With PET-OMAD-S+D3(BJ) (machine-learned potential), we obtain for wurtzite AlN in P63mc (at 20 GPa) a Tr(κ_L)/3 at 300 K of 464.7 W/mK, a lattice thermal conductivity κ_⊥ (normal to c) at 300 K of 464.8 W/mK, a κ_L along the c axis at 300 K of 464.6 W/mK and an average lattice thermal conductivity of the isotopically pure crystal at 300 K of 465.6 W/mK. Experimentally, AlN (P63mc) at ambient pressure has a thermal conductivity of 170 W/(m K) (packaging material) and a thermal conductivity of 260 W/(m K) (substrate ceramic). Experimentally, AlN (wurtzite, P63mc) at ambient pressure has a thermal conductivity of 180 W/(m K) (ceramic).